DFT results

We ran DD-r2SCAN on a pair made of a vacancy on the Ge sublattice and P substituting for Ge in α-quartz GeO₂ (lowest-energy structure taken separately for each charge) (remark: depends on the cell's size; not checked against measurements) and found that its charge-state -1 relaxation volume, Fermi level pinned to the valence band edge is -39.9 Å³, its relaxation volume in charge state -1 with the Fermi level at the conduction band minimum is -47.5 Å³, its formation energy shift per percent of tensile biaxial (001) strain, q = -1, at EF = EV is 193 meV/%, its rate of change of the formation energy with uniaxial-stress tensile strain along [100], q = -1, Fermi energy at the valence band edge, lowest value over orientations is -46 meV/% and its strain coefficient of the formation energy (tension positive) for uniaxial loading along [100] with free lateral relaxation, most positive over orientations, charge -1, Fermi level at EV is 171 meV/%.
When interstitial Co in hafnon (HfSiO₄) (lowest-energy structure on the migration pathway) is calculated with DFT-HSE06 (remark: a rival form or path lies close; not checked against measurements), the V_rel (q = 0) is 6.8 Å³.